First-principles data

crystal; space group; case; functional; remark; result
hexagonal La₂O₃; #164; Zr_La–Oᵢ pair, charge state +1, at the O site with 6 La neighbors at 2.73 Å; r2SCAN; -; "Bader charge of O (one atom 3.8 Å from the defect's centre) -1.36 e; Bader charge of O (one atom 4.5 Å from the defect's centre) -1.37 e; Bader charge of La (one atom 4.5 Å from the defect's centre) 2.09 e"
monoclinic ZrO2; P21/c; Ge on Zr's site next to La on Zr's site, charge -1; r2SCAN; -; "Bader charge of O (one atom 0.9 Å from the defect's centre) -1.32 e; Bader charge of O (one atom 2.0 Å from the defect's centre) -1.31 e; Bader charge of O (one atom 2.3 Å from the defect's centre) -1.31 e; Bader charge of O (one atom 2.6 Å from the defect's centre) -1.35 e; Bader charge of Zr (mean over 2 atoms 3.0 Å from the defect's centre) 2.66 e; Bader charge of O (one atom 3.0 Å from the defect's centre) -1.35 e"
hydroxyl-covered MgO(111) bearing 13.1 bridge-bonded OH per nm²; -; "surface O atom (bonded to H and 3 Mg, and to Hf of the adsorbate; donating 2 H bonds to O; 0.4 Å above the adsorbate-free surface's top heavy atom) beside intact adsorbed Hf(NMe2)4, adsorbate coverage of 1.09 per nm²"; r²SCAN on r²SCAN+rVV10 geometries; -; "Bader charge of O (ground state) -1.47 e; Bader charge of O (with the core hole, counting its charge) -0.93 e"
(101)-oriented α-cristobalite SiO₂ with a single-silanol surface concentration of 4.9 × 10¹⁴ cm⁻²; -; "O atom (in C7H9O3Ru; bonded to 2 O) of the adsorbed product of the step O-Ru(EtCp)* + O3 → O-Ru(EtCpO3)* (earlier: Ru(EtCp)(dmpd) binds at O-H and loses dmpd as Hdmpd; dmpd = 2,4-dimethylpentadienyl), adsorbate coverage of 0.61 per nm²"; r²SCAN on r²SCAN+rVV10 geometries; "the product may have lower forms; less sure, as electrons probably drifted into a level that the hole pulls down"; "Bader charge of O (with the core hole, counting its charge) 0.03 e; adsorbate's gain of Bader electrons with the core hole (which overstates the charge transfer) 0.14"